Calculated properties

r2SCAN+U run on triclinic PuCd2HgO6 in P1, #1 finished: E_above_hull = 105 meV atom⁻¹, crystal density = 8.54 g/cc
r2SCAN+rVV10 run on monoclinic Mg2UBa2As4 in C2/m, #12 finished: plasma energy ħω_p = 1.07 eV, square root of the mean-square Fermi velocity = 2.41 ×10⁵ m/s, ρ_0 × λ = 111 ×10⁻¹⁶ Ω m², lowest Drude plasma frequency = 0.12 eV, Drude plasma energy (maximum over directions) = 1.85 eV, electrical resistivity times electron mean free path (ρ·λ) for transport along the best axis = 37.5 ×10⁻¹⁶ Ω m²
DFT (r2SCAN) run on orthorhombic Mn6MoTi5 in Immm, #71 finished: formation energy = -0.09 eV atom⁻¹
r2SCAN+rVV10 run on tetragonal YbRb2Br4 in I4/mmm, #139 finished: hole effective mass m_h* in the (001) plane = 43 mₑ